Computed values

Calculations on CaMgTe₂ [No. 166] (ion: Mg, by: vacancy, directions: 1) with a search for hops corrected in HSE06 (with a learned potential, which alone relaxed some or all structures) yield a HSE06 migration energy for vacancy-mediated Mg diffusion along the most favorable pathway of 0.80 eV.